DFT results

| compound | symmetry | method | result |
|---|---|---|---|
| intermetallic Mg₆PdSn | P4/mmm | DFT (r2SCAN) | wavelength (dip in reflectance) 530 nm; reflectance (dip in reflectance) 69 % |
| intermetallic CaAu₂In₄ | Cmmm | DFT (r2SCAN) | nearest neighbours (Au–Au) 2.67 Å; nearest neighbours (Au–In) 2.82 Å; nearest neighbours (Ca–Au) 3.36 Å |
| PdPt₉Sb₂ (palladium platinum antimonide) | P4/mmm | DFT (r2SCAN) | volume 16 Å³/atom |
| CuAuSe₂ (copper gold selenide) | C2/m | r2SCAN+rVV10 | electrons per atom (filled shells, Cu 3d) 9.5; band centre from the Fermi level (filled shells, Cu 3d) -3.25 eV; electrons per atom (filled shells, Au 5d) 9.6; band centre from the Fermi level (filled shells, Au 5d) -3.67 eV; electrons per atom (filled shells, Se 4p) 4.5; band centre from the Fermi level (filled shells, Se 4p) -3.65 eV |